Computed values

rVV10 predicts that C4H9Cl2F3O3PSeSb in P21/c has a K0 of 10 GPa.
HSE06+D3(BJ) gives TaSe2 in R3m (at 6 GPa) a K0 of 97 GPa. As measured, TaSe2 (phase not stated) at ambient pressure has a bulk modulus of 44 GPa.
GGA-PBEsol predicts that ZnAl2GeO6 in R3 has a K0 of 218 GPa.
PET-OMat-S (machine-learned potential) gives BiInO4 in Cmcm (remark: doubtful: the cell is unstable against strain in DFT) a K0 of 59 GPa.
MACE-MPA-0 (machine-learned potential) gives AgAl2S4 in P-42m a K0 of 37 GPa.
PET-OMat-S (machine-learned potential) predicts that Sn3Al3Rh4Ir2 in Pmmm has a K0 of 170 GPa.
PET-MAD-S 1.6 (machine-learned potential) predicts that GaMgF5 in P-1 has a K0 of 40 GPa.
MACE-MPA-0 (machine-learned potential) gives Hg3Mn3S4Te2 in P3m1 a K0 of 39 GPa.
GGA-PBEsol gives PbPu in Cmmm a K0 of 64 GPa.
GGA-PBEsol gives CrPt4Zn in P4/mmm (remark: not the ground state) a K0 of 257 GPa.
rev-vdW-DF2 predicts that RuSe2 in P63/mmc has a K0 of 50 GPa.
GGA-PBEsol gives TaIr3Al2 in P4/mmm a K0 of 267 GPa.